Computed values

With PET-MAD-S 1.6 (machine-learned potential), we obtain for a neutral S monovacancy (site 2 of 8) in a sheet of TiMo4S8Se2 (relative to the pure elements, supercell of 30 atoms) an energy of formation of 2.92 eV.

Calculations on a neutral interstitial F atom in TaSn2Pt2Se10 [P-3m1, no. 164] (relative to the pure elements, supercell of 45 atoms) with PET-MAD-S 1.6 (machine-learned potential) (remark: doubtful: it includes the strain energy of another functional's geometry) yield an energy of formation of -2.59 eV.

With HSE, we obtain for a neutral W-on-Nb antisite defect (site 3 of 3) in TaNb3W2C3 [P3m1, no. 156] (relative to the pure elements, supercell of 36 atoms) (remark: doubtful: it includes the strain energy of another functional's geometry) an energy of formation of 1.05 eV.

Calculations on a neutral Mg-on-Ti antisite defect in Mg2TiO4 (magnesium orthotitanate) [Pbam, no. 55] (relative to the pure elements, supercell of 28 atoms) with PET-OMat-S (machine-learned potential) yield an energy of formation of 6.25 eV.